| Compound | Symmetry | System | Theory | Surface energy [J m⁻²] |
|---|---|---|---|---|
| Mg3MnTe4 | I-42m | (110) surface | r2SCAN meta-GGA | 0.39 |
| Zn3CrN4 | Pmn21 | (230) surface, no spin | r2SCAN meta-GGA | 1.13 |